Crystal	Symmetry	Method	Result
triclinic Ni5P4O16	P-1	r2SCAN+U and HSE06	ion-clamped dielectric constant 4.25; real part of the refractive index 2.06; birefringence 0.428; electronic zero-frequency reflectivity R(0) 0.120; αel 35.5 Å³ per formula unit; ωLO,max 1253 cm⁻¹
orthorhombic Na2Ge2S5	Cmcm	r2SCAN	ion-clamped dielectric constant 4.12; ionic permittivity 5.82; real part of the refractive index 2.03; birefringence 0.029; electronic zero-frequency reflectivity R(0) 0.116; αel 26.9 Å³ per formula unit